Computed values

Compound & Space group & System & Functional & Conduction-band effective mass [m0] \\
\hline
CsNaF2 & R-3m & - & WC & 0.42 \\
Ge$_{3}$Si$_{3}$N$_{8}$ & C2 & under uniaxial strain of -0.5% in the [100] direction & DFT (PBE) & 0.35 \\